DFT results

GGA-PBEsol predicts that HInS2 (R3m, rhombohedral) has an ε_s of 11.7. GGA-PBEsol predicts that BeZn5Se6 (P3m1, trigonal) has an ε_s of 9.6. r²SCAN predicts that Fr3Cs3H2F4 (C2/m, monoclinic) has an ε_s of 9.2. r²SCAN predicts that Na2H2ClF3 (Pm) has an ε_s of 4.9. GGA-PBEsol predicts that pyrochlore Sc2Si2O7 (Fd-3m) (-3% biaxial strain in the (111) plane, other dimensions held) has an ε_s of 18.2. GGA-PBEsol gives Ba2TlTaO6 (Fm-3m, cubic) an ε_s of 57.5. GGA-PBEsol predicts that InOF (indium oxyfluoride) (P2_1/c, monoclinic) (remark: doubtful) has an ε_s of 12.9. GGA-PBEsol gives BaPb2O3 (C2/c, monoclinic) an ε_s of 17.5. r²SCAN predicts that Ca2AlAsO6 (Fm-3m, cubic) (in the Sr2AlAsO6 lattice) has an ε_s of 46.5. GGA-PBEsol gives BaCu2Te2 (P-3m1, trigonal) (remark: doubtful) an ε_s of 17.7. r²SCAN gives Ba3SrI4Br4 (Pm) an ε_s of 10.1. r²SCAN gives Mg6SO3Se2 (P1, triclinic) (under an applied pressure of 6 GPa) an ε_s of 10.5. GGA-PBEsol predicts that In2SSe2 (C2/m, monoclinic) (remark: doubtful) has an ε_s of 31.3. r²SCAN predicts that tetragonal yttrium fluorosulfide has an ε_s of 15.5. DFT-LDA gives SrPbSO6 (P312, trigonal) an ε_s of 14.8. r²SCAN predicts that ordered Ba0.5Sr0.5Te (R-3m, rhombohedral) (+3% [11-20] uniaxial strain, lateral dimensions fixed) has an ε_s of 11.7. GGA-PBEsol gives MgZn2SSe2 (I-4m2) an ε_s of 8.9. GGA-PBEsol predicts that Sc2GeS4 (C2/m, monoclinic) (remark: doubtful) has an ε_s of 48.9. GGA-PBEsol gives RbBrF2 (R-3m, rhombohedral) (-1.5% (0001) biaxial strain) an ε_s of 5.3. r²SCAN predicts that ordered Cs1.5Rb0.5AgP (Pm, monoclinic) (remark: doubtful) has an ε_s of 11.7. GGA-PBEsol gives ordered Na2Se0.25S0.75 (Pm-3m, cubic) an ε_s of 6.9. GGA-PBEsol predicts that CsRbGeBr4 (I4mm) (remark: doubtful: two programs disagree under PBEsol) has an ε_s of 29.9. GAM gives Li2LaAlO4 (I-42m, tetragonal) an ε_s of 16.5. GGA-PBEsol predicts that WN2 (tungsten dinitride) (P-6m2, hexagonal) (+2.4% biaxial strain in (10-10), no Poisson relaxation) (remark: doubtful) has an ε_s of 14.5.